Computed values

| formula | space group | theory | remark | formation energy [eV per atom] |
|---|---|---|---|---|
| AlBiO4 | I-4 | DFT (PBE) | doubtful: it includes the strain energy of another functional's geometry | -1.40 |
| Hf2TiN3 | P2/m | DFT-LDA | doubtful: it includes the strain energy of another functional's geometry | -2.14 |
| NaBiTi2O6 | P4mm | DFT (r2SCAN) | doubtful: it relaxed to a cell whose proportions differ from the given one's by over 8% | -2.67 |
| ordered Ba0.5Sr0.5ZrO3 | Amm2 | DFT-LDA | doubtful: it includes the strain energy of another functional's geometry | -3.65 |